Simulation summary

Within HSE06 (partly with r2SCAN force constants) + T-matrix and Boltzmann transport, a Sb-for-Ga substitution (Sb_{Ga}) in hexagonal GaN (neutral, 1e20 defects/cm³, averaged over directions) (remark: the same calculation in r2SCAN missed its lab check) is found to have a lattice thermal conductivity at room temperature with defect scattering from the mass difference only of 164 W/m-K and a lattice thermal conductivity κL at room temperature including only the force-constant perturbation of the defect of 109 W/m-K.
A Ge-for-Zn substitution (Ge_{Zn}) in wurtzite ZnO (P63mc, no. 186) (charge +2, no free-carrier scattering, averaged over directions) was studied in PBEsol (partly with r2SCAN force constants) + T-matrix and Boltzmann transport (remark: the same calculation in r2SCAN missed its lab check on dopants that give free carriers; the defect's scattering is probably a little low), where its κL at room temperature with 1 × 10¹⁷ defects/cm³ equals 46.4 W/m-K, its lattice thermal conductivity at room temperature for a defect concentration of 1 × 10¹⁸ cm⁻³ equals 46.2 W/m-K, its lattice heat conductivity for 1 × 10¹⁹ defects per cubic centimeter at room temperature equals 45.0 W/m-K, its phononic thermal conductivity at room temperature with 1 × 10²⁰ defects per cubic centimeter equals 36.6 W/m-K and its lattice thermal conductivity at room temperature for a defect concentration of 1 × 10²¹ cm⁻³ equals 18.2 W/m-K.
A Zn interstitial (Zn_{i}) in bixbyite In2O3 (Ia-3, no. 206) (charge +2, no free-carrier scattering, 1e20 defects/cm³) was studied in HSE06 (partly with r2SCAN force constants) + T-matrix and Boltzmann transport (remark: the same calculation in r2SCAN missed its lab check on dopants that give free carriers; the defect's scattering is probably a little low), where its κL (300 K, boundary MFP 20 nm) equals 3.06 W/m-K, its κL (300 K, boundary MFP 100 nm) equals 4.44 W/m-K and its κL (300 K, boundary MFP 1000 nm) equals 6.92 W/m-K.
Si on Ga's site in zinc-blende GaP (F-43m) (charge +1, no free-carrier scattering) was studied in PBEsol (partly with r2SCAN force constants) + T-matrix and Boltzmann transport (remark: the same calculation in r2SCAN missed its lab check on dopants that give free carriers; the defect's scattering is probably a little low), where its κL at room temperature with 1 × 10¹⁷ defects/cm³ equals 96.9 W/m-K, its lattice thermal conductivity at room temperature for a defect concentration of 1 × 10¹⁸ cm⁻³ equals 96.4 W/m-K, its lattice heat conductivity for 1 × 10¹⁹ defects per cubic centimeter at room temperature equals 91.6 W/m-K, its phononic thermal conductivity at room temperature with 1 × 10²⁰ defects per cubic centimeter equals 66.2 W/m-K and its lattice thermal conductivity at room temperature for a defect concentration of 1 × 10²¹ cm⁻³ equals 28.9 W/m-K.
A Fe-for-C substitution (Fe_{C}) in 4H-SiC (P63mc, no. 186) (4H polytype, quasi-cubic (k) C site, charge +2, 2 unpaired electrons, Fe relaxed off the site, no free-carrier scattering, averaged over directions) was studied in r2SCAN + T-matrix and Boltzmann transport (remark: this method missed its lab check on dopants that give free carriers; the defect's scattering is probably a little low; leaves out scattering by the defect's spin or reorientation; may not be converged in the phonon mesh), where its κL at room temperature with 1 × 10¹⁷ defects/cm³ equals 425 W/m-K, its lattice thermal conductivity at room temperature for a defect concentration of 1 × 10¹⁸ cm⁻³ equals 401 W/m-K, its lattice heat conductivity for 1 × 10¹⁹ defects per cubic centimeter at room temperature equals 303 W/m-K and its phononic thermal conductivity at room temperature with 1 × 10²⁰ defects per cubic centimeter equals 158 W/m-K.
Within HSE06 (partly with r2SCAN force constants) + T-matrix and Boltzmann transport, Nb on C's site in C (Fd-3m) (charge +1, Nb relaxed off the site, no free-carrier scattering) (remark: the same calculation in r2SCAN missed its lab check on dopants that give free carriers; from a small supercell, whose images affect the defect strongly) is found to have a κL at room temperature with 1 × 10¹⁷ defects/cm³ of 2580 W/m-K, a lattice thermal conductivity at room temperature for a defect concentration of 1 × 10¹⁸ cm⁻³ of 2330 W/m-K, a lattice heat conductivity for 1 × 10¹⁹ defects per cubic centimeter at room temperature of 1460 W/m-K and a phononic thermal conductivity at room temperature with 1 × 10²⁰ defects per cubic centimeter of 474 W/m-K.
A Co-for-In substitution (Co_{In}) in ZnInGaO4 (R3m, no. 160) (ordered model, neutral, 1e20 defects/cm³) was studied in r2SCAN + T-matrix and Boltzmann transport (remark: this method missed its lab check; the real, disordered material conducts heat much less well), where its lattice thermal conductivity perpendicular to the c axis at room temperature equals 25.1 W/m-K and its c-axis lattice thermal conductivity κL at room temperature equals 18.8 W/m-K.
Within PBEsol (partly with r2SCAN force constants) + T-matrix and Boltzmann transport, a H interstitial (H_{i}) in w-AlN (charge -1, no free-carrier scattering, averaged over directions) (remark: the same calculation in r2SCAN missed its lab check on dopants that give free carriers; the defect's scattering is probably a little low) is found to have a κL at room temperature with 1 × 10¹⁷ defects/cm³ of 313 W/m-K, a lattice thermal conductivity at room temperature for a defect concentration of 1 × 10¹⁸ cm⁻³ of 311 W/m-K, a lattice heat conductivity for 1 × 10¹⁹ defects per cubic centimeter at room temperature of 302 W/m-K, a phononic thermal conductivity at room temperature with 1 × 10²⁰ defects per cubic centimeter of 239 W/m-K and a lattice thermal conductivity at room temperature for a defect concentration of 1 × 10²¹ cm⁻³ of 111 W/m-K.